First-principles data

junction between β-Ga0.5Al1.5O3 and β-Al1.25In0.25Ga0.5O3, (010) orientation, at the in-plane lattice constant of β-Al1.25In0.25Ga0.5O3 / a dielectric-dependent hybrid + SOC / conduction-band offset (β-Al1.25In0.25Ga0.5O3 minus β-Ga0.5Al1.5O3): -0.774 eV / theoretical band gap of β-Ga0.5Al1.5O3: 6.802 eV / theoretical band gap of β-Al1.25In0.25Ga0.5O3: 6.031 eV
rhombohedral Bi3Se4 (0001) grown on monoclinic Bi2Se3O10 (110) / r²SCAN+rVV10 (remark: this method failed a lab check: work of separation) / work of separation W_sep: 0.17 J/m2